## Co (0001), bare, reaction MoCl5 → MoCl4* + Cl* at a full inhibitor layer of 3-hexyne (bound by hexyne → C6H9* + ½ H2; 3.4 per nm²), less one molecule per cell,, 1.47 nm² supercell
rev-vdW-DF2//r2SCAN+rVV10 results
remark: not checked against measurements; its electronic state is in doubt
reaction energy with the products still adsorbed, referenced to the separated reactants: -2.36 eV

## organosilicate glass (SiCOH) with CH3/Si = 2/3 (Si27C18O45H54 model), reaction Si-O + HBr → Si-Br + H-O of one molecule with one Si-O bond, scission of a representative 1.62 Å bond, with 4 O around the attacked silicon and 2 Si subtending 139° at the leaving oxygen
PBE0-D3(BJ) on r2SCAN+rVV10 geometries results
remark: the same calculation in r2SCAN+rVV10 missed its lab check on reaction energies; the glass is a bond-switching model
net reaction energy E_rxn (reference: molecule in vacuum and empty glass matrix, negative values favorable): 0.38 eV

## elementary step CH3C(CH3)NCHC* + * → CH3C(CH2)NCHC* + H* on NiSi2(111) with Si termination
rev-vdW-DF2 results
remark: not checked against measurements
ΔEr (each adsorbed species calculated separately): 0.01 eV

## CH3C(O)2CHC(CH2)O* + O* → CH3C(O)2CHC(CH)O* + OH* on Ru(10-11)
optB88-vdW//rev-vdW-DF2 results
remark: not checked against measurements
ΔEr (each adsorbed species calculated separately): 0.78 eV

## elementary step CO* → C* + O* on TiN(100) (N/Ti-terminated)
optB88-vdW//rev-vdW-DF2 results
remark: not checked against measurements
ΔEr (each adsorbed species calculated separately): 0.60 eV

## SiHCH3* dissociation to CH3* and SiH* on the silicon-terminated hexagonal MoSi2(10-11) surface
r2SCAN+rVV10//rev-vdW-DF2 results
remark: not checked against measurements
ΔEr (each adsorbed species calculated separately): -0.29 eV

## MgF2(110) surface, ligand transfer F* + Si(CH3)4 → CH3* + SiF(CH3)3, which hands CH3 to a top Mg atom (originally bonded to 5 F), 1.58 nm² surface cell
r2SCAN+rVV10 results
remark: not checked against measurements; the ligand ends on another atom
E_rxn, isolated reactants to isolated products: 1.36 eV
ΔE_des of the gaseous product: 0.44 eV

## cyclo[CH2CH2CH2CH2CH]* + * → cyclo[CH2CH2CH2CHCH]* + H* on CoSi2(110) (Co/Si-terminated)
rev-vdW-DF2 results
remark: not checked against measurements
ΔEr (each adsorbed species calculated separately): -0.12 eV

## (0001) surface of β-Si3N4 with 6.0 OH and 6.0 NH groups per square nanometre, reaction O-[C3H9Si]* + Hf(NMe2)4 → O-Hf(NMe2)3* + [C3H9Si]NMe2 (Hf(NMe2)4 = tetrakis(dimethylamido)hafnium) at a full inhibitor layer of (dimethylamino)trimethylsilane (bound by SiMe3(NMe2) + H* → SiC3H9* + C2H7N; 2.0 per nm²), 1.50 nm² supercell
r2SCAN+rVV10 results
remark: not checked against measurements; the slab has a lower form
reaction energy with the products still adsorbed, referenced to the separated reactants: 1.01 eV
ΔE, separated reactants → separated products: -0.72 eV

## the reaction C2H4* → CH2CH* + H* on Si-terminated Mo3Si(110)
rev-vdW-DF2 results
remark: not checked against measurements
ΔEr (each adsorbed species calculated separately): 0.15 eV

## Mo (110), bare, reaction C2H5O* + H2O → EtOH + OH* at a full inhibitor layer of ethanol (bound by EtOH → C2H5O* + ½ H2; 5.9 per nm²), 1.54 nm² supercell
optB88-vdW//r2SCAN+rVV10 results
remark: r2SCAN+rVV10 missed its lab check on layers' densities and losses; the reference surface relaxed to a lower form
reaction energy with the products still adsorbed, referenced to the separated reactants: -0.56 eV
ΔE, separated reactants → separated products: 0.31 eV
ΔE_rxn (separated reactants → separated products, surface annealed): 0.13 eV
energy required to desorb the gaseous product: 0.87 eV

## conversion of MoO(NH)(OH)* and H* to MoO(NH)* and H2O* on the mixed Mo–N termination of β-Mo2N(001)
optB88-vdW//rev-vdW-DF2 results
remark: this method puts whole depositions too far uphill
ΔEr (each adsorbed species calculated separately): 0.62 eV

## *CH3C(C)CH2 → *CH3C(C)CH + *H over W(110)
RPBE//rev-vdW-DF2 results
remark: not checked against measurements
ΔEr (each adsorbed species calculated separately): -0.58 eV

## reaction SiCl* + H* → HCl* + Si* on Si-terminated MnP-type RhSi(011) (axes b < a < c)
r2SCAN+rVV10//rev-vdW-DF2 results
remark: not checked against measurements
ΔEr (each adsorbed species calculated separately): 1.11 eV

## CH3* + O* → CH2* + OH* on Rh(211)
optB88-vdW//rev-vdW-DF2 results
remark: not checked against measurements
ΔEr (each adsorbed species calculated separately): -0.20 eV

## non-crystalline SiO2 with 4.1 surface OH groups per square nanometer, reaction O-H* + HfCp(NMe2)3 → O-Hf(C5H5)(NMe2)2* + HNMe2 (HfCp(NMe2)3 = (cyclopentadienyl)tris(dimethylamido)hafnium) at a full inhibitor layer of 1,2,4-triazole (bound by triazole + OH* → C2H2N3* + H2O; 3.4 per nm²), 1.45 nm² supercell
ωB97M-V//r2SCAN+rVV10 results
remark: not checked against measurements; one patch of a glass that a learned potential made; the slab has a lower form
ΔE, separated reactants → separated products: -0.29 eV

## the reaction SiH3Br* → SiH2Br* + H* on Si-terminated C54-TiSi2(111)
r2SCAN+rVV10//rev-vdW-DF2 results
remark: not checked against measurements; a pose with a barely broken bond is lower
ΔEr (each adsorbed species calculated separately): -0.62 eV

## organosilicate glass (SiCOH) with one methyl group to each Si (modelled as Si22C22O33H66), reaction Si-O + NH3 → Si-NH2 + H-O of one molecule with one Si-O bond, lowest found in a search over such bonds
rev-vdW-DF2 on r2SCAN+rVV10 geometries results
remark: the same calculation in r2SCAN+rVV10 missed its lab check on reaction energies; the glass is a bond-switching model
net reaction energy E_rxn (reference: molecule in vacuum and empty glass matrix, negative values favorable): -0.13 eV

## reaction Ni(tmeda)Cl2* + Si* → Ni(tmeda)Cl* + SiCl* on Ni/Si-terminated NiSi(111), tmeda: tetramethylethylenediamine
r2SCAN+rVV10//rev-vdW-DF2 results
remark: this method puts whole depositions too far uphill
ΔEr (each adsorbed species calculated separately): -1.56 eV

## non-crystalline Al2O3 with 7.2 surface OH groups per square nanometer, reaction SiH2Cl2 → SiH2Cl* + Cl*, 1.11 nm² supercell
r2SCAN+rVV10 results
remark: not checked against measurements; a product has no bond to the surface, and might desorb; one patch of a glass that a learned potential made; other bonds change too; the slab has a lower form
reaction energy with the products still adsorbed, referenced to the separated reactants: -0.98 eV

## dissociation of adsorbed CH3NC into adsorbed CH2NC and H on the Co/Si-terminated CoSi(100) surface
optB88-vdW//rev-vdW-DF2 results
remark: not checked against measurements
ΔEr (each adsorbed species calculated separately): 0.61 eV

## the reaction chain-C6* → CCCC* + C2* on Al-terminated RuAl(100), chain-C6: a chain of bare carbon atoms
RPBE//rev-vdW-DF2 results
remark: not checked against measurements
ΔEr (each adsorbed species calculated separately): 0.61 eV

## Cu (111), bare, reaction MeSH → CH3S* + H* (by C-H scission; MeSH = methanethiol), 0.88 nm² supercell
rev-vdW-DF2//r2SCAN+rVV10 results
remark: not checked against measurements
reaction energy with the products still adsorbed, referenced to the separated reactants: 0.12 eV

## H-passivated Si(100)-(2×1), each dimer atom bonded to one H, reaction Si-H* + SiH2(NEt2)2 → Si-SiH2(NEt2)* + HNEt2 (ligand exchange on a hydrogen-ended surface), 1.18 nm² surface cell
r2SCAN+rVV10 results
remark: not checked against measurements; the by-product is still bonded
E(adsorbed products) − E(separated reactants), before desorption: 0.10 eV
energy of desorption of the gaseous product: 0.02 eV